[MN15-L] hexagonal C1 N1 Nb1 Ti1 (space group No. 187): DOS near E_F (about ±0.2 eV) = 0.422 states/eV per atom
[HSE06+D3(BJ)] trigonal Mo1 S5 Se3 W3 (space group No. 156): formation energy per atom = -0.88 eV atom⁻¹